Computed values

1. YbNiIn4 [Cmcm, no. 63]: DFT-r2SCAN colour CIELAB (L*) 84, colour CIELAB (a*) 0.00, colour CIELAB (b*) 2, colour CIELAB (C*) 2
2. Hf3Ti2Bi4 [C2/m, no. 12]: DFT-r2SCAN states at the Fermi level 0.61 per eV per atom
3. CsNa2SbBr6 [R3, no. 146]: r2SCAN+rVV10 energy of formation -1.4 eV per atom
4. Cs2AgFe3F12 [P-1, no. 2]: r2SCAN+U mean electron mass 9.30 electron masses
5. hexagonal zirconium ruthenium phosphide: DFT-r2SCAN unscreened plasma energy of free electrons 2.91 eV, least unscreened plasma energy over polarisations 2.02 eV, lowest plasmon 20.88 eV, sunlight absorbed by an opaque piece 47 %, daylight through a 10 nm film 18 %, width of hyperbolic range 0.00 eV
6. Hf4In2CP [P-3m1]: DFT-r2SCAN absorption of a small sphere in water (400 to 700 nm) 14 μm²/μm³, absorption of a small sphere in water (700 to 1350 nm) 4.6 μm²/μm³
7. BaH2At [Fmmm, no. 69]: r2SCAN shifted to the HSE06 gap with spin–orbit coupling refractive index at 589 nm (along a) 2.15, refractive index at 589 nm (along b) 2.13, refractive index at 589 nm (along c) 2.10
8. Mg4Pd2Sn5 [P2/m, no. 10]: DFT-r2SCAN elastic constant (C44) 21.1 GPa, elastic constant (C55) 21.2 GPa, elastic constant (C66) 18.7 GPa, elastic constant (C15) -2.6 GPa, elastic constant (C25) -3.2 GPa, elastic constant (C35) -0.4 GPa
9. RbLiFeSe2 [I-4m2, no. 119]: DFT-HSE06 calculated band gap 2.7 eV
10. Sr2PtGe3 [Pmm2]: DFT-r2SCAN elastic constant (C44) 26.7 GPa, elastic constant (C55) 42.9 GPa, elastic constant (C66) 30.4 GPa
11. LaAuS2 [Pc, no. 7]: r2SCAN+rVV10 shifted to the HSE06 gap onset of direct absorption at 1 per μm 2.89 eV, calculated onset above band gap 0.32 eV, onset of direct absorption at 10 per μm 3.69 eV, direct absorption at 589 nm 0.00 per μm, efficiency of an ideal solar cell 0.5 μm thick by direct absorption 5.1 %
12. Li5In4 [P-3m1, no. 164]: DFT-r2SCAN nearest neighbours (Li–In) 2.86 Å, nearest neighbours (Li–Li) 2.88 Å